First-principles data

crystal; symmetry; method; remark; lowest plasmon energy (best-conducting or mean polarization) [eV]
Ca₃Au; No. 62; r²SCAN+rVV10, for the best-conducting or the mean polarisation; -; 3.97
Y₄Pd₃Al₁₆; No. 123; r²SCAN, for the best-conducting or the mean polarisation; above a zero of ε1 at 0.61 eV that is too damped to count; 15.41
Ti₃AlO; No. 63; r²SCAN, for the best-conducting or the mean polarisation; above a zero of ε1 at 1.33 eV that is too damped to count; 16.27
Fe₇Co; No. 229; r²SCAN, for the best-conducting or the mean polarisation; above a zero of ε1 at 2.04 eV that is too damped to count; 7.04